- Ga$_5$HfMg$_2$(100) surface in I4/mmm, 10.0 Å slab: hybrid DFT (HSE06) calculated band gap 0.0 eV
- Sn$_3$Ag$_8$(100) surface in C2/m, 9.1 Å slab: r²SCAN+SOC surface formation energy 0.8 J m⁻²
- AuK$_2$AsS$_4$ in P2$_1$/m, neutral S antisite on the Au site (SAu), 32 atoms per supercell: MVS total spin magnetic moment of the cell 1.007 Bohr magnetons, highest spin moment of any atom 0.301 Bohr magnetons
- SnCu$_2$Cl$_6$ in R3: SevenNet-l3i5+D3(BJ) (machine-learned potential) E$_{form}$ -0.8 eV per atom
- Nb3VN5 in Cm: DFT (PBEsol) mean density of states in a window of roughly ±0.4 eV centred on E$_F$ 0.358 states/eV per atom, alloy formation enthalpy from the I4/m parent compounds Nb$_4$N$_5$ and V$_4$N$_5$ 21.94 meV atom⁻¹
- FrInO2 in I-42d: hybrid DFT (HSE06) E$_{form}$ -1.4 eV per atom
- hexagonal zirconium monophosphide in P6$_3$/mmc, Sc substituting for Zr (ScZr), 6.25% Sc doping: DFT (PBEsol) (remark: doubtful: differences from other cells or methods may come from unequal k-meshes, smearings or other settings) mean density of states in a window of roughly ±0.4 eV centred on E$_F$ 0.304 states/eV per atom
- AgAu$_2$SrGe, (010)-oriented film, film thickness ca. 9 Å, Miller indices {100} in the underlying tetragonal lattice, Pb substitution at the outermost Ge positions: hybrid DFT (HSE06) calculated band gap 0.0 eV
- AlInSe$_3$, As substituting for Se (AsSe) (next to 3 Al) in a sheet, 4.76% As doping: DFT (r2SCAN) (remark: doubtful) workfunction 6.6 eV
- Pt$_2$Sn$_2$SSe$_7$ in Cm, nanosheet, 2-layer: rVV10 hole effective mass (harmonic mean over directions) 0.616 m₀
- MnMg$_2$Se$_3$(100) surface in Imm2, 6.3 Å slab: PBEsol+DMFT (remark: not the ground state) calculated band gap 2.9 eV
- CaLi$_2$Ge(110) surface in Fm-3m, 6.9 Å slab: DFT (PBEsol) (remark: doubtful) workfunction 3.4 eV